Cu$_3$VTe$_3$Se (space group R3m); r2SCAN+rVV10; net magnetic moment μ 0.00 Bohr magnetons per atom
Na$_6$SbP (space group I4$_1$/amd); r2SCAN+rVV10; net magnetic moment μ 0.00 Bohr magnetons per atom
SrIn$_2$P$_2$ (space group P6$_3$/mmc); r2SCAN+rVV10; net magnetic moment μ 0.00 Bohr magnetons per atom
Dy$_2$Pt$_2$O$_7$ (space group Imma); r²SCAN (remark: 4f moments left out); net magnetic moment μ 0.00 Bohr magnetons per atom
HgCd$_2$ZnSe$_4$ (space group I$\bar{4}$2m); HSE06; net magnetic moment μ 0.00 Bohr magnetons per atom
Ni$_6$Zn$_2$C (space group P4/mmm); r²SCAN (remark: the magnetic order is undecided); net magnetic moment μ 0.00 Bohr magnetons per atom
CaTiO$_3$ (calcium titanate) (space group R3c); HSE06; net magnetic moment μ 0.00 Bohr magnetons per atom
NaLa$_3$Zn$_4$Sn$_4$ (space group P$\bar{6}$m2); PBEsol; net magnetic moment μ 0.00 Bohr magnetons per atom
CsAgZrTe$_2$S (space group P2$_1$/m); r2SCAN+rVV10; net magnetic moment μ 0.00 Bohr magnetons per atom
Be$_6$W$_5$O$_{20}$(O$_2$)$_2$ (space group P$\bar{4}$); r²SCAN; net magnetic moment μ 0.06 Bohr magnetons per atom
PtSn$_2$O$_6$ (space group P4$_2$/mnm); r2SCAN+rVV10; net magnetic moment μ 0.00 Bohr magnetons per atom
TlTa$_2$S$_4$ (space group P2$_1$/m); r²SCAN; net magnetic moment μ 0.00 Bohr magnetons per atom
CaSn(SO$_4$)$_3$ (space group R3); r2SCANh; net magnetic moment μ 0.00 Bohr magnetons per atom
Sc$_4$SiN$_3$ (space group P6$_3$/mmc); r²SCAN; net magnetic moment μ 0.00 Bohr magnetons per atom
ZrGeSi (space group I4$_1$/amd); r²SCAN; net magnetic moment μ 0.00 Bohr magnetons per atom
LiZnAsO$_4$ (space group Pnma); r²SCAN; net magnetic moment μ 0.00 Bohr magnetons per atom
TaW$_4$ (space group I4/m); r²SCAN; net magnetic moment μ 0.00 Bohr magnetons per atom
CoP (space group Pnma); r²SCAN; net magnetic moment μ 0.14 Bohr magnetons per atom
MgHf2N2Se2 (space group R-3m); r2SCAN+rVV10; net magnetic moment μ 0.00 Bohr magnetons per atom
Ca$_3$Al$_2$As$_2$Se$_2$ (space group R$\bar{3}$m); r2SCAN+rVV10; net magnetic moment μ 0.00 Bohr magnetons per atom
Nb5SbSe3 (space group Cm); r2SCAN+rVV10; net magnetic moment μ 0.00 Bohr magnetons per atom
SrCaSiO$_4$ (calcium strontium orthosilicate) (space group Pnma); r²SCAN; net magnetic moment μ 0.00 Bohr magnetons per atom
Mg$_7$OsMo$_{16}$O$_{56}$ (space group P1); HSE06; net magnetic moment μ 0.00 Bohr magnetons per atom
Hf$_2$V$_3$N$_5$ (space group C2/m); r²SCAN; net magnetic moment μ 0.00 Bohr magnetons per atom
Ca$_{11}$ZrC$_{24}$ (space group C2/m); r2SCANh; net magnetic moment μ 0.00 Bohr magnetons per atom
CsScS$_2$ (space group R$\bar{3}$m); r2SCAN+rVV10; net magnetic moment μ 0.00 Bohr magnetons per atom
MgSiAs$_2$ (magnesium silicon arsenide) (space group Pmc2$_1$); r²SCAN; net magnetic moment μ 0.00 Bohr magnetons per atom
La$_2$SnO$_2$ (space group I4/mmm); r²SCAN; net magnetic moment μ 0.00 Bohr magnetons per atom
K$_2$TaWO$_6$ (space group Fm$\bar{3}$m); r²SCAN; net magnetic moment μ 0.00 Bohr magnetons per atom
Ca$_3$GeO (space group R$\bar{3}$m); HSE06; net magnetic moment μ 0.00 Bohr magnetons per atom
HgZn$_2$O$_3$ (space group Fdd2); HSE06; net magnetic moment μ 0.00 Bohr magnetons per atom
KLi$_2$Pt$_6$Al$_{12}$ (space group R$\bar{3}$m); r²SCAN; net magnetic moment μ 0.00 Bohr magnetons per atom